DFT results

crystal  space group  functional  remark  energy of mixing from Ni2AuZn and Pd2AuZn in the P4/mmm structure [meV/atom]
AuNiPdZn  Pmmm  SevenNet-l3i5 (machine-learned potential)  doubtful: the cell and its end members may not have kept one structure  -3.127